Calculated properties

double perovskite Ba2LuO6Sb by DFT-HSE06 => computed smallest direct gap 5.359 eV
CaO4W [I41/a, no. 88] by DFT-HSE06 => computed smallest direct gap 5.704 eV